We ran one-shot HSE06 on r2SCAN+rVV10 orbitals and geometries on a free-standing (101) slab of polar orthorhombic (Pca21) HfO2 with 8 cation layers (polar axis c, with 3 H2O taken up on each face per 36 Å² cell) (remark: not checked against measurements; it may have no barrier to the lower form; sensitive to the arrangement of H; only metastable; the k-mesh can miss a band edge) and found that its ionisation energy (polarization's positive face) is 4.25 eV, its ionisation energy (polarization's negative face) is 7.34 eV, its electron affinity (polarization's positive face) is 0.70 eV, its electron affinity (polarization's negative face) is 3.79 eV and its computed band gap (counting any surface states) is 3.5 eV.

We ran r2SCAN+rVV10 on a free-standing (110)-oriented anatase TiO2 film (I41/amd, 8 cation layers thick) (bare) (remark: not checked against measurements; the k-mesh can miss a band edge) and found that its ionisation energy (mean of both faces) is 7.30 eV, its electron affinity (mean of both faces) is 4.38 eV and its computed band gap (counting any surface states) is 2.9 eV.

When a free-standing (111) slab of monoclinic (P21/c) ZrO2 with 5 cation layers (with 5 H2O taken up on each face per 49 Å² cell) is calculated with one-shot HSE06 on r2SCAN+rVV10 orbitals and geometries (remark: this method missed its lab check; some molecules are loosely bound and turn easily; sensitive to the arrangement of H; the k-mesh can miss a band edge), the ionisation energy (from the bulk band edge, mean of both faces) is 6.23 eV.

We ran r2SCAN+rVV10 on a free-standing (011) slab of monoclinic (P21/c) Hf0.5Zr0.5O2 with 8 cation layers (Hf and Zr in alternate planes, bare) (remark: not checked against measurements; the k-mesh can miss a band edge) and found that its ionisation energy (mean of both faces) is 6.29 eV, its electron affinity (mean of both faces) is 2.09 eV and its computed band gap (counting any surface states) is 4.2 eV.

When a free-standing (001) slab of polar orthorhombic (Pca21) HfO2 with 6 cation layers (polar axis c, 1×2 cell, with 2 × (OH⁻ added on the positive face and H⁺ added on the negative face), doped with 1 Al for Hf and 1 interstitial H per 52 Å² cell, dopants in the outermost cation layer at the polarization's negative face) is calculated with r2SCAN+rVV10 (remark: not checked against measurements; sensitive to the arrangement of H; the k-mesh can miss a band edge), the ionisation energy (polarization's positive face) is 6.66 eV, the ionisation energy (polarization's negative face) is 6.78 eV, the electron affinity (polarization's positive face) is 2.36 eV, the electron affinity (polarization's negative face) is 2.47 eV and the computed band gap (counting any surface states) is 4.3 eV.

When a free-standing (01-11) film of 6 cation layers cut from hexagonal (P-3m1) La2O3 (indexed on a 3.9 × 3.9 × 6.1 Å cell, 2×1 cell, with 3 H2O taken up on each face per 55 Å² cell) is calculated with one-shot HSE06 on r2SCAN+rVV10 orbitals and geometries (remark: this method missed its lab check; sensitive to the arrangement of H; the k-mesh can miss a band edge), the ionisation energy (from the bulk band edge, mean of both faces) is 6.23 eV.

We ran r2SCAN+rVV10 on a free-standing (001) slab of polar orthorhombic (Pca21) HfO2 with 6 cation layers (polar axis c, 1×2 cell, with 2 × (OH⁻ added on the positive face and H⁺ added on the negative face), doped with 2 Sm for Hf and 1 O vacancy per 52 Å² cell, dopants in the outermost cation layer at the polarization's positive face) (remark: not checked against measurements; includes a lasting rearrangement of the host; sensitive to the arrangement of H; the k-mesh can miss a band edge; 4f levels left out) and found that its ionisation energy (polarization's positive face) is 6.22 eV, its ionisation energy (polarization's negative face) is 5.45 eV, its electron affinity (polarization's positive face) is 2.42 eV, its electron affinity (polarization's negative face) is 1.65 eV and its computed band gap (counting any surface states) is 3.8 eV.

We ran one-shot HSE06 on r2SCAN+rVV10 orbitals and geometries on a free-standing θ-Al2O3(001) slab (C2/m) with 5 cation layers (indexed on a 11.8 × 2.9 × 5.6 Å cell, bare) (remark: not checked against measurements; the k-mesh can miss a band edge) and found that its ionisation energy (face with the higher vacuum level) is 7.71 eV, its ionisation energy (face with the lower vacuum level) is 7.37 eV, its electron affinity (face with the higher vacuum level) is 3.70 eV, its electron affinity (face with the lower vacuum level) is 3.36 eV and its computed band gap (counting any surface states) is 4.0 eV.